crystal, space group, method, remark, result
Cs₄OCl₂, "I4/mmm, #139", DFT-LDA, doubtful, hole mass (harmonic mean over directions) 0.824 m_e
Au2MgSiO4, C2/m, r2SCAN+D3(BJ), -, hole mass (harmonic mean over directions) 0.466 m_e
ordered MgS₀.₆Se₀.₄, "I-4m2, #119", r2SCAN+D3(BJ), doubtful, hole mass (harmonic mean over directions) 1.202 m_e
Ba₂Ra₄As₃I₃, "P-1, #2", DFT (r2SCAN), doubtful, hole mass (harmonic mean over directions) 1.768 m_e
InAl₂PAs₂, "I-4m2, #119", TM, -, hole mass (harmonic mean over directions) 0.246 m_e
Cs₂AgIrCl₆, "Fm-3m, #225", DFT (PBEsol), doubtful: two programs disagree under PBEsol, hole mass (harmonic mean over directions) 2.325 m_e
LaInSe2, Amm2, DFT (r2SCAN), doubtful: the gap is so narrow that the bands may be inverted, hole mass (harmonic mean over directions) 0.354 m_e
GaAl₂BAs₄, "Amm2, #38", AK13, -, hole mass (harmonic mean over directions) 0.254 m_e
BeAg₂GeSe₄, "I-42m, #121", r2SCAN+rVV10, doubtful: the gap is so narrow that the bands may be inverted, hole mass (harmonic mean over directions) 0.161 m_e
BeLiAgGeS₄, "I-4, #82", DFT-LDA, doubtful, hole mass (harmonic mean over directions) 0.809 m_e
Ca2ScNbO6, R-3, DFT (r2SCAN), -, hole mass (harmonic mean over directions) 0.779 m_e
Li3YSc2S3Te3, P31m, DFT (r2SCAN), -, hole mass (harmonic mean over directions) 0.365 m_e; highest zone-centre vibration of the computed cell 386.8 cm⁻¹; energy of mixing from LiYSTe and LiScSTe in the P3m1 structure 4.925 meV/atom
CsRb2AsF6, R3, DFT (r2SCAN), -, hole mass (harmonic mean over directions) 3.670 m_e
HfZr₂S₄Se₂, "Cm, #8", r2SCAN+D3(BJ), -, hole mass (harmonic mean over directions) 0.729 m_e; highest zone-centre vibration of the computed cell 315.6 cm⁻¹; energy of mixing from Hf3S4Se2 and Zr3S4Se2 in the P31m structure 0.361 meV/atom
Sr₂Sn, "Fm-3m, #225", GLLB-SC, -, hole mass (harmonic mean over directions) 0.627 m_e
Sb₂GeO₅, "Cmc2₁, #36", SG4, -, hole mass (harmonic mean over directions) 2.370 m_e
Pb2TeBrCl, C2/m, r2SCAN+rVV10, -, hole mass (harmonic mean over directions) 0.897 m_e; highest zone-centre vibration of the computed cell 162.2 cm⁻¹; energy of mixing from Pb2TeBr2 and Pb2TeCl2 in the R-3m structure 1.760 meV/atom
Ba₂RhTaO₆, "Fm-3m, #225", DFT (r2SCAN), doubtful, hole mass (harmonic mean over directions) 2.106 m_e
ordered Na₀.₆Li₀.₄I, "Imm2, #44", PBEsol+D3(BJ), doubtful, hole mass (harmonic mean over directions) 0.904 m_e
CSi₉, "I-4, #82", DFT (PBEsol), -, hole mass (harmonic mean over directions) 0.351 m_e; shear modulus (Hill average) 72.17 GPa; Young's modulus (Hill average) 177.4 GPa; elastic constant C11 190.3 GPa; elastic constant C12 60.34 GPa
BiGaSb₂S₆, "R3m, #160", rVV10, -, hole mass (harmonic mean over directions) 0.635 m_e
HfTi₂Pt₄Sb₄, "I-42m, #121", DFT (r2SCAN), doubtful, hole mass (harmonic mean over directions) 1.005 m_e
AgAuAlGaSe₄, "I-4, #82", DFT (r2SCAN), -, hole mass (harmonic mean over directions) 0.270 m_e; highest zone-centre vibration of the computed cell 345.0 cm⁻¹
K₃AgBr₃I, "Cm, #8", DFT (PBEsol), doubtful, hole mass (harmonic mean over directions) 4.519 m_e